First-principles data

formula; symmetry; method; result
orthorhombic InScY₂N₄; Cmmm; PET-MAD-S 1.6+D3(BJ) (machine-learned potential); "shear modulus (VRH average) 112.1 GPa; E_VRH 275.4 GPa; Poisson's ratio (Voigt–Reuss–Hill average) 0.229; polycrystalline longitudinal sound velocity 7.201 km/s; polycrystalline transverse sound velocity 4.272 km/s; Debye characteristic temperature from elastic data 594.5 K"
orthorhombic NiB (nickel monoboride); Pnma; PET-OMAD-S (machine-learned potential); "shear modulus (VRH average) 110.8 GPa; E_VRH 292.5 GPa; energy relative to the Cmcm phase -7.18 meV/atom; Poisson's ratio (Voigt–Reuss–Hill average) 0.320; polycrystalline longitudinal sound velocity 7.549 km/s; polycrystalline transverse sound velocity 3.883 km/s"
orthorhombic MoTi₂Si₆; C222; PET-OMAD-S (machine-learned potential); "shear modulus (VRH average) 111.8 GPa; E_VRH 270.6 GPa; Poisson's ratio (Voigt–Reuss–Hill average) 0.210; polycrystalline longitudinal sound velocity 7.886 km/s; polycrystalline transverse sound velocity 4.777 km/s; Debye characteristic temperature from elastic data 659.0 K"
tetragonal YBa₂O₄; I4/mmm; DFT-PBEsol; "shear modulus (VRH average) 42.66 GPa; E_VRH 110.1 GPa; C11 157.3 GPa; C12 40.98 GPa; C13 56.70 GPa; C33 168.3 GPa"
monoclinic MnAg₂SiS₃Se; Cm; MACE-MPA-0 (machine-learned potential); "shear modulus (VRH average) 14.44 GPa; E_VRH 39.72 GPa; Poisson's ratio (Voigt–Reuss–Hill average) 0.375; polycrystalline longitudinal sound velocity 4.072 km/s; polycrystalline transverse sound velocity 1.821 km/s; Debye characteristic temperature from elastic data 216.4 K"
HgZnSSe; Cm; PET-OMat-S (machine-learned potential); "shear modulus (VRH average) 19.88 GPa; E_VRH 52.88 GPa; Poisson's ratio (Voigt–Reuss–Hill average) 0.330; polycrystalline longitudinal sound velocity 3.549 km/s; polycrystalline transverse sound velocity 1.787 km/s; Debye characteristic temperature from elastic data 203.7 K"
tetragonal ordered In₀.₂Al₀.₈N; I-4; DFT-PBEsol; "shear modulus (VRH average) 102.6 GPa; E_VRH 260.0 GPa; C11 295.7 GPa; C12 113.2 GPa; C13 147.7 GPa"
tetragonal SnNbTiHf; P4mm; MACE-MPA-0 (machine-learned potential); "shear modulus (VRH average) 41.38 GPa; E_VRH 111.8 GPa; C11 142.5 GPa; C12 116.5 GPa; C13 95.01 GPa; C33 235.6 GPa"
tetragonal Cs₂TeF₄Cl₂; I4/mmm; PET-MAD-S 1.6 (machine-learned potential); "shear modulus (VRH average) 4.38 GPa; E_VRH 11.99 GPa; Poisson's ratio (Voigt–Reuss–Hill average) 0.368; polycrystalline longitudinal sound velocity 2.522 km/s; polycrystalline transverse sound velocity 1.152 km/s; Debye characteristic temperature from elastic data 124.2 K"
TiHf2B6; P6/mmm; PET-OMAD-S (machine-learned potential); "shear modulus (VRH average) 218.1 GPa; E_VRH 497.7 GPa; C11 572.1 GPa; C12 50.09 GPa; C13 122.4 GPa; C33 366.9 GPa"
tetragonal Zn₂CuAg; I-4m2; PET-OMat-S (machine-learned potential); "shear modulus (VRH average) 22.84 GPa; E_VRH 63.61 GPa; C11 113.2 GPa; C12 107.2 GPa; C13 80.07 GPa; C33 127.0 GPa"
monoclinic Ga₃Al₃InP₄Sb₃; Cm; DFT-PBEsol; "shear modulus (VRH average) 36.44 GPa; E_VRH 92.10 GPa; highest Γ-point phonon frequency of the simulation cell 419.1 1/cm; energy relative to the composition-weighted average of InGa₆P₄Sb₃ and InAl₆P₄Sb₃ in their Cm forms 2.080 meV/atom; Poisson's ratio (Voigt–Reuss–Hill average) 0.264; estimated Vickers hardness (empirical correlation) 5.502 GPa"
monoclinic Cd₂GeSiAs₂P₂; C2; PET-OMAD-S (machine-learned potential); "shear modulus (VRH average) 31.76 GPa; E_VRH 82.55 GPa; highest Γ-point phonon frequency of the simulation cell 443.2 1/cm; energy relative to the composition-weighted average of Cd₂GeSiP₄ and Cd₂GeSiAs₄ in their I-4 forms 4.863 meV/atom; Poisson's ratio (Voigt–Reuss–Hill average) 0.300; polycrystalline longitudinal sound velocity 4.770 km/s"
hexagonal ordered NaSe₀.₅S₀.₅; P6₃mc; PET-OMat-S (machine-learned potential); "shear modulus (VRH average) 12.39 GPa; E_VRH 31.55 GPa; highest Γ-point phonon frequency of the simulation cell 337.1 1/cm; energy relative to the composition-weighted average of NaSe and NaS in their P63/mmc forms 12.52 meV/atom; Poisson's ratio (Voigt–Reuss–Hill average) 0.274; polycrystalline longitudinal sound velocity 3.851 km/s"
tetragonal ZnNb₂; P4/nmm; PET-OMAD-S (machine-learned potential); "shear modulus (VRH average) 16.64 GPa; E_VRH 47.94 GPa; C11 147.8 GPa; C12 131.4 GPa; C13 110.6 GPa; C33 202.7 GPa"
GaGeP; P3m1; PET-MAD-S 1.6 (machine-learned potential); "shear modulus (VRH average) 44.95 GPa; E_VRH 111.7 GPa; C11 139.5 GPa; C12 43.61 GPa; C13 33.27 GPa; C33 152.3 GPa"
KNa2TlBr2Cl2; P2/m; DFT-PBEsol; "shear modulus (VRH average) 9.87 GPa; E_VRH 25.55 GPa; highest Γ-point phonon frequency of the simulation cell 183.1 1/cm; energy relative to the composition-weighted average of KNa₂TlCl₄ and KNa₂TlBr₄ in their P2/m forms 11.53 meV/atom; Poisson's ratio (Voigt–Reuss–Hill average) 0.294; polycrystalline longitudinal sound velocity 2.991 km/s"
trigonal NaGeAs; P3m1; PBEsol+D3; "shear modulus (VRH average) 24.27 GPa; E_VRH 60.20 GPa; C11 96.50 GPa; C12 23.10 GPa; C13 17.99 GPa"
tetragonal CdAg₂O₄; I4₁/a; PET-OMat-S+D3(BJ) (machine-learned potential); "shear modulus (VRH average) 42.29 GPa; E_VRH 112.7 GPa; C11 171.4 GPa; C12 74.05 GPa; C13 80.03 GPa; C33 199.6 GPa"
hexagonal Al₃CuNiPdY₃; P-6; PET-OMat-S (machine-learned potential); "shear modulus (VRH average) 26.12 GPa; E_VRH 71.08 GPa; C11 123.5 GPa; C12 47.68 GPa; C13 82.58 GPa; C33 92.78 GPa"
HgGaF4; P-1; rVV10; "shear modulus (VRH average) 18.16 GPa; E_VRH 47.63 GPa; Poisson's ratio (Voigt–Reuss–Hill average) 0.311"
rhombohedral Ga₂In₅Sb₃As₄; R3m; PET-OMAD-S (machine-learned potential); "shear modulus (VRH average) 23.17 GPa; E_VRH 60.06 GPa; C11 82.70 GPa; C12 32.46 GPa; C13 29.39 GPa; C33 94.95 GPa"
Mg2NbO3; C2/m; CHGNet 0.3.0 (machine-learned potential); "shear modulus (VRH average) 38.65 GPa; E_VRH 108.9 GPa; highest Γ-point phonon frequency of the simulation cell 552.8 1/cm; Poisson's ratio (Voigt–Reuss–Hill average) 0.409; polycrystalline longitudinal sound velocity 6.969 km/s; polycrystalline transverse sound velocity 2.734 km/s"
trigonal PtLaAsO₆; P312; MACE-MPA-0 (machine-learned potential); "shear modulus (VRH average) 55.20 GPa; E_VRH 146.9 GPa; C11 251.9 GPa; C12 124.0 GPa; C13 96.74 GPa; C33 185.2 GPa"